{"formula": "reaction Ru(cod)(CO)3* → Ru(cod)(CO)2* + CO* on Ru(0001) precovered with 10.1 H per nm²", "case": "1.59 nm² cell, cod: 1,5-cyclooctadiene", "xc": "optB88-vdW//rev-vdW-DF2", "remark": "the same calculation in rev-vdW-DF2 missed its lab check on clean surfaces' barriers; the search may have missed a lower arrangement of the layer", "TS energy vs. gas-phase reactant [eV]": -3.23}